Simulation summary

formula & symmetry & theory & result \\
\hline
T′-neodymium cuprate & I4/mmm, No. 139 & r2SCAN & bulk modulus K 150 GPa \\
CuMoTeO6 & P-421m, No. 113 & r2SCAN+rVV10 & formation energy -1.44 eV atom⁻¹ \\